DFT results

Compound	Space group	Method	Remark	Net magnetic moment [μB/atom]
Hf2O(BO3)2	Immm	DFT-PBE	-	0.00
Ruddlesden-Popper Sr3Fe2O6	-	r2SCAN+U+rVV10	-	0.00
Mn4Ni3CuP4	P-43m	DFT (r2SCAN)	-	1.42
SrGaN	P4/nmm, no. 129	DFT (r2SCAN)	-	0.00
Nd2SiO4S	P2/c, no. 13	DFT-PBE	4f moments left out	0.00
manganese disulfide	P21/c, no. 14	DFT-PBE	-	0.00
Sr3Co2O5(OH)2·2H2O	P1, no. 1	r2SCAN+rVV10	-	0.00
CsCl-type LuPd	Pm-3m, no. 221	DFT (r2SCAN)	-	0.00
CaPdSn	Pnma, no. 62	DFT-PBE	-	0.00
cesium dithionate	P63mc, no. 186	DFT-PBE	-	0.00
TlTaF6	R-3m	hybrid DFT (HSE06)	-	0.00
Cs5Nb2S4Cl9	Immm, no. 71	r2SCAN+rVV10	-	0.00